First-principles data

cubic Y$_4$MgZnSe$_8$ (F$\bar{4}$3m, #216)
functional: PET-OMAD-S (machine-learned potential)
G$_{VRH}$: 19.18 GPa
polycrystalline Young's modulus (Hill): 51.68 GPa
largest normal-mode wavenumber at the simulation cell's Brillouin-zone center: 259.0 cm-1
energy relative to the composition-weighted average of Y$_2$ZnSe$_4$ and Y$_2$MgSe$_4$ in their Fd$\bar{3}$m forms: 1.728 meV per atom
isotropic Poisson ratio (VRH): 0.347
polycrystalline P-wave velocity: 4.140 km s⁻¹

orthorhombic GeSiO$_4$(100) surface (Cmmm, #65), slab thickness = 9.2 Å
functional: rSCAN
IP: 8.3 eV